{"formula": "Ag6Cu", "sg": "#148", "xc": "AM05", "ΔEf [eV atom⁻¹]": 0.0}
{"formula": "Ni4SnSb", "sg": "#99", "case": "strained +4.5% in shear between [001] and [110]", "xc": "r2SCAN", "average DOS within approximately ±0.2 eV of the Fermi level [states/eV per atom]": 0.672, "strain energy per atom [meV/atom]": 3.846, "shear stress [GPa]": 1.806}